compound & space group & case & functional & remark & result & measured \\
\hline
VSnS$_4$ (vanadium tin sulfide) & Imma & neutral vacancy on the vanadium sublattice (v$_{V}$), supercell of 36 atoms & PBEsol & - & density of states within about 0.4 eV of the Fermi level 0.532 states/eV per atom; spin polarisation near the Fermi level 13.15 %; net spin moment of the cell 1.477 μB; largest spin moment on one atom 0.388 μB & - \\
kesterite-type Cu$_2$GeS$_4$Zn & - & Cu-site Te (Te$_{Cu}$) (site 2 of 2), 1 of 8 replaced & r2SCAN & doubtful: the cells may differ in a second way, such as a distortion that only some of them made, so their differences needn't come from the stated change & substitution energy 3.3 eV & - \\
ScPt3Al2 & P63/mmc & neutral Pt-on-Sc antisite, 48-atom cell & HSE06 & - & density of states within about 0.4 eV of the Fermi level 0.228 states/eV per atom & - \\
LiIO3 & P3 & neutral Li vacancy, 30-atom cell, from the pure elements & MACE-MPA-0 (machine-learned potential) & - & defect formation energy 4.2 eV & - \\
Ge$_2$NSc$_2$V$_2$ & I4/mmm & neutral vacancy on the Ge sublattice (v$_{Ge}$), supercell of 35 atoms & PBEsol+DMFT & - & largest lasting moment of a d shell in the paramagnet 0.256 μB; largest instantaneous moment of a d shell 1.889 μB & - \\
K2NiF4-type O$_4$Sr$_2$Ti & - & Sr-site Na (Na$_{Sr}$), 1 of 10 replaced & TASK & - & net spin moment of the cell 1 μB; largest spin moment on one atom 0.104 μB & - \\
BiNiF$_6$ (bismuth nickel fluoride) & R-3 & Bi-site Ge (Ge$_{Bi}$), 1 of 4 replaced & r2SCAN & - & density of states within about 0.4 eV of the Fermi level 0.189 states/eV per atom; spin polarisation near the Fermi level 64.61 %; largest spin moment on one atom 1.239 μB & - \\
ZrTiFe4Zn40 & F-43m & - & HSE06 & - & volume 14 Å³ per atom & - \\
MgZn$_4$O$_5$ (magnesium zinc oxide) & Immm & - & SevenNet-l3i5 (machine-learned potential) & - & bulk modulus 166 GPa & - \\
Hf$_5$N$_8$O$_4$Zr$_3$ & Imm2 & - & MACE-MPA-0+D3(BJ) (machine-learned potential) & - & energy of formation -2.2 eV per atom & - \\
Cl$_2$CoS$_2$ & C2/m & - & LDA & doubtful: the gap is so narrow that the bands may be inverted & hole mass (harmonic mean over directions) 0.936 m_e & - \\
beta-GaSe & P63/mmc & Ni substituting for Ga, 1 in 16 & TM & doubtful: it includes the strain energy of another functional's geometry & substitution energy 2.0 eV & - \\
MnNi3S4 & P-43m & As substituting for S, 1 in 16 & HSE06 & - & density of states within about 0.4 eV of the Fermi level 0.326 states/eV per atom & - \\
Hf-Ni-Ga compound Hf$_6$NiGa$_2$ & P-62m & - & BLYP & - & density of states within about 0.4 eV of the Fermi level 1.003 states/eV per atom & - \\
AsAuCa$_2$O$_6$ & C2/m & - & HSE06 & - & energy of formation -1.8 eV per atom & - \\
Rh2O3 & Pbcn & (100) surface, 7.2 Å film & HSE06 & - & calculated smallest direct gap 2.043 eV & bulk Rh2O3 (III, Pbca): band gap = 1.2 eV \\